Bi3 Cl16 Li3 Pb1 Zn1 in No. 81
functional: DFT-r2SCAN
magnetic moment per atom: 0.00 μB/atom

Cd1 Hf1 N2 in No. 166
functional: r2SCAN+rVV10
magnetic moment per atom: 0.00 μB/atom

As1 Cu3 S3 in No. 161
functional: r2SCAN+rVV10
magnetic moment per atom: 0.00 μB/atom

K2IrC2 in P-3m1
functional: DFT-r2SCAN
magnetic moment per atom: 0.00 μB/atom